r2SCAN on HSE06 geometries predicts that Fe on Ga's site next to interstitial Li in wurtzite GaN (P63mc) (charge 0, spin 2, about Cs symmetry, nucleus: Li with 3 N at 1.89 to 1.98 Å, 1 Fe at 2.33 Å and 5 Ga at 2.34 to 2.45 Å, part of the defect, 2.33 Å from the atom with the most spin) has an isotropic hyperfine constant a(⁷Li) of -0.89 MHz, a ⁷Li dipolar hyperfine coupling T (A∥ = a_iso + 2T) of 1.98 MHz, a nuclear quadrupole coupling constant of lithium-7 of -0.28 MHz and a site spin magnetisation (Voronoi-cell integration) of -0.003 electrons.